First-principles data

an interstitial H2 molecule in amorphous InGaZnO4 of low density (5.53 g/cm³), Fermi level at the conduction band minimum, against H2 gas by DD-PBE0 (remark: a learned potential made the glass; not checked against measurements) => standard deviation of the formation energy of intact H2 over void-adjacent sites in charge state 0 0.05 eV